First-principles data

Ti2Mn2Ir2ZnAl in P-4m2, neutral vacancy on the Ti sublattice (V_Ti) (site 2 of 2), 32-atom host supercell by r²SCAN => D(E) averaged from about 0.4 eV below to about 0.4 eV above EF 0.554 states/eV per atom, spin polarization P close to the Fermi level 8.00 %, total spin magnetic moment of the cell 31.66 Bohr magnetons, maximum local spin moment 4.011 Bohr magnetons
HgSb2 in P-3m1, Bi substituting for Sb, 8.33% Bi by HSE => D(E) averaged from about 0.4 eV below to about 0.4 eV above EF 0.278 states/eV per atom
Sc-Au-Ga compound Sc4AuGa3 in P4/mmm by r²SCAN => D(E) averaged from about 0.4 eV below to about 0.4 eV above EF 0.605 states/eV per atom
SrRu2Ge2 (strontium ruthenium germanide) in I4/mmm by DFT-LDA => D(E) averaged from about 0.4 eV below to about 0.4 eV above EF 0.502 states/eV per atom
SrIrCuZn in R3m by HSE => D(E) averaged from about 0.4 eV below to about 0.4 eV above EF 0.349 states/eV per atom
RhPtNi2Ge2 (rhodium platinum nickel germanide) in P4mm by r²SCAN => D(E) averaged from about 0.4 eV below to about 0.4 eV above EF 0.480 states/eV per atom
Ag3BiSe4 (silver bismuth selenide) in I-42m by optPBE-vdW => D(E) averaged from about 0.4 eV below to about 0.4 eV above EF 0.593 states/eV per atom
Hf2Ge (hafnium germanide) in I4/mcm by HISS => D(E) averaged from about 0.4 eV below to about 0.4 eV above EF 0.267 states/eV per atom